Within SCAN+rVV10, SrCa2SSe2 (Immm, #71) is found to have an energy of mixing from Sr3SSe2 and Ca3SSe2 in the Immm structure of 14.20 meV/atom.